Simulation summary

According to PBEsol, harmonic, Sc3ZnO (space group Pm-3m) has a lowest zone-centre optic phonon wavenumber calculated with PBEsol (negative when imaginary) of 143 cm^-1, a PBEsol maximum zone-center phonon frequency without the nonanalytic term of 516 cm^-1, a min ω_ph(q) over cell-doubling q (PBEsol, < 0 if imaginary) of 18 cm^-1, a most negative imaginary-mode wavenumber calculated with the PBEsol functional (0 if none) of 0 cm^-1, a maximum phonon frequency (PBEsol) of 516 cm^-1 and a ⟨ω_ph⟩ from PBEsol of 243 cm^-1.